{"compound": "gaseous c-C4HF7", "system": "name: heptafluorocyclobutane", "method": "G0W0@ωB97X-D3(BJ)//ωB97X-D3(BJ)", "remark": "not checked against measurements", "binding energy of occupied level 18 (counted from the highest, with levels of like energy grouped) [eV]": 38.8, "binding energy of occupied level 19 (counted from the highest, with levels of like energy grouped) [eV]": 40.5}